Calculated properties

| crystal | symmetry | system | theory | remark | result |
|---|---|---|---|---|---|
| hcp Ru Σ7 (213̄0)[0001] symmetrical tilt grain boundary with Si impurity | - | solute on the Ru site 1.1 Å away from the interface plane, boundary area of 0.61 nm² per solute atom | r2SCAN | this method missed its lab check | dopant or impurity segregation energy, bulk Ru substitutional site as zero (negative if trapped) -0.52 eV |
| OH-terminated amorphous SiO₂ (4.1 OH nm⁻²) | - | reaction O-[C5H13O2Si]* + Hf(NMe2)4 → O-Hf(NMe2)3* + [C5H13O2Si]NMe2 (Hf(NMe2)4 = tetrakis(dimethylamido)hafnium) at a full inhibitor layer of trimethoxy(propyl)silane (bound by Si(nPr)(OMe)3 + H* → SiC5H13O2* + CH4O; 2.8 per nm²), 10 Pa gas pressure, 1.45 nm² cell | transition-state theory on r2SCAN+rVV10 | not checked against measurements; one patch of a glass that a learned potential made; the slab has a lower form; with estimated vibrations | log10(A / s⁻¹) for the reaction from the adsorbed state at 250 °C 9.9; log k (base 10, k in s⁻¹) for the surface reaction from the adsorbed state at 250 °C -15.7 |
| fifth transition state in the aqueous cleavage of the Ge-O bond of Ge(OH)F2-OGe(OH)3 (a cluster model of GeO2) by OH⁻ | - | 3 further explicit waters, etchant at 1 mol/L, associative path; at this point: 2 H transfers | B3LYP-D4/C-PCM | - | Ge–O(leaving group) distance 1.986 Å; magnitude of the imaginary wavenumber 516 cm⁻¹ |
| second intermediate in the aqueous cleavage of the Si-O bond of SiH(OH)2-OSiH3 (a cluster model of hydrogen silsesquioxane) by HF | - | 3 further explicit waters, etchant at 1 mol/L, associative path; at this point: adduct | B3LYP-D4/C-PCM | - | Si–O(leaving group) distance 1.943 Å; new Si–F bond length 1.699 Å; angle between the newly formed bond and the leaving-group bond 179 degrees |
| underdense amorphous InGaZnO₄ of density 5.24 g/cm³ | - | O atom (bonded to 1 In, 1 Ga and 1 Zn; 2.89 Å from the defect) at an O vacancy holding two H (charge 0; as two H on metals; the missing O was bonded to 2 Ga and 2 Zn; nearest metals Ga at 1.8 Å, Zn at 2.1 Å, Ga at 2.7 Å, Zn at 2.7 Å and Zn at 3.6 Å) | LAK on r2SCAN geometries | such values missed their lab check; a learned potential made the glass; includes a lasting rearrangement of the glass | nuclear quadrupole coupling constant C_Q of ¹⁷O 3.08 MHz |
| the gas-phase reaction SiMe(NMe2)3 + HF → SiF(NMe2)3 + CH4 | - | - | PBE0-D3(BJ) | - | enthalpy of reaction at 298 K -157.2 kJ/mol; reaction entropy at a temperature of 298 K and a pressure of 1 bar 2 J/(mol K) |
| amorphous In-Ga-Zn-O (In:Ga:Zn = 5:1:6) | - | O atom (neighbours Zn at 1.95 Å (which has 4 O), Zn at 2.03 Å (4 O), Zn at 2.10 Å (4 O), In at 2.12 Å (4 O); 2.12 Å from the defect) at an O vacancy (charge +2; the missing O was bonded to 2 In and 2 Zn; nearest metals Zn at 2.0 Å, Zn at 2.4 Å, In at 2.4 Å, In at 2.7 Å and Zn at 3.0 Å), convolved with a 1 eV broadening function, energies calibrated on the observed peak of ZnO | r2SCAN with a full core hole | such values missed their lab check; a learned potential made the glass | O K-edge XANES onset energy at σ = 0.25 Mb 531.55 eV; O K-edge XAS intensity-weighted average energy (IWAE, 528–548 eV) 538.39 eV; photon energy of the 1st of 4 absorption maxima at the oxygen K edge 533.7 eV; O K-edge NEXAFS peak energy (2nd peak out of 4) 535.6 eV; O K-edge absorption peak energy (3rd of 4 peaks) 537.6 eV; 4th peak energy in O K-XANES (of 4 peaks) 541.0 eV |
| surface reaction RhF₅* + AlH₃F* ⟶ RhHF₅* + AlH₂F* on the Al/Rh-terminated RhAl(110) slab | - | - | RPBE//rev-vdW-DF2 | this method puts whole depositions too far uphill; the surface itself rearranges | reaction energy with each species adsorbed separately 1.36 eV |
| Cu(111) (clean surface) | - | ordered monolayer of the amine C8H19N (R-NH2 → RNH2*, R = octyl), 4.55 molecules/nm², 1 per cell | BEEF-vdW on rev-vdW-DF2 geometries | this kind of calculation missed its lab check; such changes were mostly too negative | work function shift ΔΦ on coating -2.74 eV |
| reaction of [MoO₂(OH)₂(H₂O)] with C₆H₅NO₂ in water to give [MoO₂(C₆H₄NO₂)(OH)(H₂O)] and H₂O | - | ligand, in any protonation state: picolinate | r2SCAN-D4/SMD//B3LYP-D4 with 12 explicit outer waters | not checked against measurements, and ωB97M-V/SMD's mean absolute error on binding constants is 1.8 log units; a structure keeps a stray imaginary mode | logarithm of the equilibrium constant (log_10 K) at 25 °C 4.7 |
| Pd(100) slab with a single Hf-for-Pd substitution at 1.9 Å depth | - | - | BEEF-vdW on rescaled rev-vdW-DF2 geometries | the same calculation in rev-vdW-DF2 missed its lab check on pure metals | substitutional energy of Hf at the Pd site (μ_Hf and μ_Pd from the pure solids) -4.26 eV; seg. energy (ref. like site at depth 3.9 Å, negative favors this site) -0.21 eV |
| an adlayer of atomic C on Ni/Si-terminated NiSi(111) | - | 1.16 nm² cell | RPBE//rev-vdW-DF2 | not checked against measurements; lies above a mixture of thinner and denser layers in rev-vdW-DF2 | E_form per adsorbate (mean, 3.5 nm⁻², reference states CH₄(g), H₂(g)) 2.37 eV |
| MoF on Mo(110) with 10.7 preadsorbed C atoms per nm² | - | surface cell area 1.12 nm² | RPBE//rev-vdW-DF2 | the same calculation in rev-vdW-DF2 missed its lab check on clean surfaces; the surface itself rearranges; the layer rearranges into a lower form than its reference; the layer has a lower arrangement that the search missed; may include a further rebuilding of the surface | formation energy with Mo(s), HF(g) and H₂(g) as reference states -1.87 eV; change in adsorption energy relative to the clean surface (positive = weaker binding) -1.53 eV |
| amorphous In-Ga-Zn-O (In:Ga:Zn = 2:1:2) | - | O atom (bonded to 2 In and 1 Zn; to 2 In and 2 Zn without the defect; 2.90 Å from the defect) at interstitial H (charge -1; as H on metal; nearest metals Zn at 1.5 Å, Zn at 1.9 Å, Zn at 2.3 Å, In at 2.7 Å and Zn at 3.3 Å) | r2SCAN | not checked against measurements; a learned potential made the glass; usually not the lowest form at this charge; includes a lasting rearrangement of the glass; without the cell's charged background, about 0.2 eV higher per unit of positive charge; with the core hole its sign may differ | ΔEB(O 1s, initial state) with respect to the pristine-film O average -0.41 eV; ΔEB(O 1s, initial state) with respect to the same site in the defect-free cell -0.37 eV |
| the gas-phase reaction Ru(iPr-amd)2(CO)2 → Ru(iPr-amd)(CO)2 + iPr-amd | - | iPr-amd: N,N'-diisopropylacetamidinato | a collision-limit estimate on ωB97M(2)//PBE0-D3(BJ) | not checked against measurements | upper limit of log10 k∞ (k∞ in s⁻¹) at 200 °C -15.4; upper limit of log10 k∞ (k∞ in s⁻¹) at 300 °C -8.6; upper limit of log10 k∞ (k∞ in s⁻¹) at 400 °C -3.9 |
| tungsten substituted for one silicon atom 4.2 Å beneath the silicon-terminated (011) surface of RhSi with the MnP-type structure | - | lattice constants ordered b < a < c | rev-vdW-DF2 | this method missed its lab check on pure metals; a whole plane shifted sideways, so it may depend on the slab's size | substitutional energy of W at the Si site (μ_W and μ_Si from the pure solids) 3.33 eV |
| CsCl-type LaZn | - | r2SCAN-relaxed structure | LAK + Boltzmann transport with a constant mean free path | not checked against measurements; the lattice has imaginary phonons at 295 K in one or more functionals | transverse orbital magnetoresistance Δρ/ρ at Bλ = 100 T nm (averaged over three axes) 0.54 %; transverse orbital magnetoresistance Δρ/ρ at Bλ = 1000 T nm (averaged over three axes) 14 %; three-axis-averaged longitudinal orbital magnetoresistance at Bλ = 100 T·nm 0.17 %; three-axis-averaged longitudinal orbital magnetoresistance at Bλ = 1000 T·nm 2.5 % |
| TiCl₄(ads) + AlCl₃(ads) → AlCl₄(ads) + TiCl₃(ads) on Al-terminated γ-TiAl(110) | - | - | rev-vdW-DF2 | this method puts whole depositions too far uphill | reaction energy with each species adsorbed separately 0.73 eV |
| molybdenum monophosphide | No. 187 | free-standing 1.18 nm diameter [0001] nanowire, periodic Mo₁₂P₁₂ cell of 24 atoms, current parallel to the wire, at 300 K | r2SCAN | not checked against measurements; another spin state competes | ballistic conductance 9.29 G₀; Sharvin conductance per unit cross section GSh/A 0.661 ×10¹⁵ S/m²; ratio of ballistic conductance per cross-sectional area to that of the bulk 0.900; conductivity ratio σ/σ_bulk assuming equal, constant relaxation times 0.615 |
| one Pt atom on free-standing monolayer 1H-WSe2 with two neighbouring Se vacancies in the upper face | - | at the transition state for passing through | r2SCAN+rVV10 | the path crosses beside the opening | sheet deformation energy 4.51 eV |
| SiCl2I2 adsorbed on Si-terminated hexagonal MoSi2(10-11) | - | - | optB88-vdW//rev-vdW-DF2 | the same calculation in rev-vdW-DF2 missed its lab check on binding energies | harmonic Gibbs free energy of adsorption at 10 Pa and 200 °C 0.58 eV; harmonic Gibbs free energy of adsorption at 10 Pa and 300 °C 0.84 eV; harmonic Gibbs free energy of adsorption at 10 Pa and 400 °C 1.11 eV |
| SiO₂/4H-SiC(11̄00) | - | added F atom (bonded to 1 Si at 1.59 Å; 1.1 Å into the amorphous SiO2 from the interface) at a Si dangling bond (backed by three C) with added F (charge 0; 0.3 Å into the amorphous SiO2 from the interface) in a stack | HSE06 | one small model of the interface | q_IAO(F) in the ground state -0.52 e |
| HfAl₂O₅ (amorphous) | - | reaction Hf-O + H2O → Hf-OH + H-O of one molecule with one Hf-O bond, at one 2.07 Å bond picked for a low transition state, with the attacked Hf bonded to 7 O, and the leaving O to 2 Al and 1 Hf at angles of 103° and 104° to the bond, before the molecule comes | r2SCAN+rVV10 | a learned potential made the glass | QTAIM charge of the attacked Hf center 2.62 e; Bader effective charge of the departing O atom -1.53 e |
| reaction MnO(OH)(g) + e⁻ → Mn(OH)⁻(g) + O(g) | - | - | r2SCAN-D4//ωB97X-D3(BJ) | not checked against measurements | thermochemical onset at 0 K 3.71 eV |
| isolated V⁰–Cs⁰ atom pair | - | most stable electronic state found | scalar-relativistic r2SCAN | - | highest occupied molecular orbital energy at a separation of 0.3 Å -6.06 eV; highest occupied molecular orbital energy at a separation of 0.35 Å -5.41 eV; highest occupied molecular orbital energy at a separation of 0.4 Å -4.15 eV; highest occupied molecular orbital energy at a separation of 0.45 Å -3.91 eV; highest occupied molecular orbital energy at a separation of 0.5 Å -3.57 eV; highest occupied molecular orbital energy at a separation of 0.6 Å -4.29 eV |
| amorphous In-Ga-Zn oxide (In:Ga:Zn = 1:3:2) | - | Ga atom (bonded to 5 O; 3.91 Å from the defect) at an O vacancy holding two H (charge +2; as one H on metal and a hydroxyl; the missing O was bonded to 2 In, 1 Ga and 1 Zn; nearest metals Ga at 1.7 Å, In at 2.2 Å, Zn at 2.6 Å, In at 2.7 Å and Ga at 3.7 Å) | LAK on r2SCAN geometries | such values missed their lab check; a learned potential made the glass | ⁷¹Ga quadrupolar coupling constant C_Q -12.6 MHz |
| aqueous half-reaction [Fe(NH2OH)(H2O)5]³⁺ + e⁻ ⇌ [Fe(NH2OH)(H2O)5]²⁺ | - | ligand, in any protonation state: hydroxylamine | LC-ωPBE-D3(BJ)/SMD//B3LYP-D4 with no outer waters and a literature proton hydration energy | the same calculation in ωB97M-V/SMD missed its lab check; the method's mean absolute error on like measurements is 0.44 V | E° vs SHE 1.54 V |
| unmodified Cu₂O (111) surface | - | ordered monolayer of the amine C12H27N (R-NH2 → RNH2*, R = dodecyl) | rev-vdW-DF2 | this kind of calculation missed its lab check; a non-stoichiometric surface may be more stable; at one density or more, not every molecule is bonded to the surface; at one density or more, includes a rearrangement of the surface | most favorable packing density by energy per molecule (3.23 or 4.84) 3.23 molecules/nm² |
| interstitial H near the SiO₂/Si₀.₇₅Ge₀.₂₅(001) interface, with the Si₀.₇₅Ge₀.₂₅ strained to Si | - | 2.0 Å into the amorphous SiO2 from interface 2, bonded to 1 O at charge +1, bonded to 1 H at charge -1, Fermi level at the VBM of Si0.75Ge0.25, against H2 molecules | r2SCAN | one site in one model; the defect moves or rebonds away from this site; its depth differs with its charge; not checked against measurements | formation energy, charge state -1 1.63 eV |
| Co(CH₃)Cl* + H* → CoCl* + CH₄* step on the (110) surface of CoAl with mixed Al/Co termination | - | - | harmonic transition-state theory on optB88-vdW//rev-vdW-DF2 | the same calculation in rev-vdW-DF2 missed its lab check on barriers; the saddle is only one stage's, and another may be higher; DFT didn't follow the whole path | base-10 logarithm of the per-site forward rate constant in s⁻¹ at 200 °C and unit coverages 7.4; base-10 logarithm of the per-site forward rate constant in s⁻¹ at 300 °C and unit coverages 8.6; base-10 logarithm of the per-site forward rate constant in s⁻¹ at 400 °C and unit coverages 9.4 |
| TiN (100), bare | - | Mo(C6H6)2 adsorbed on a full inhibitor layer of bis(dimethylamino)dimethylsilane (bound by SiMe2(NMe2)2 → SiC4H12N* + C2H6N*; 1.1 per nm²), less one molecule per cell,, 1.78 nm² supercell | rev-vdW-DF2//r2SCAN+rVV10 | not checked against measurements; a structure isn't fully relaxed; its electronic state is in doubt | molecular ΔE_ads (negative for binding) -0.79 eV |
| Si(001) with an overlayer of Al₂O₃ | - | Al atom (bonded to 4 O at 1.73 to 1.78 Å; 6.9 Å into the amorphous Al2O3 from the interface) in a stack | r2SCAN ΔSCF on HSE06 geometries | atoms' shifts narrowly missed their lab check; one small model of the interface; the frozen core made Al's shifts 12% off in test molecules | Al 2p CLS vs. mean BE inside a-Al₂O₃ -0.40 eV |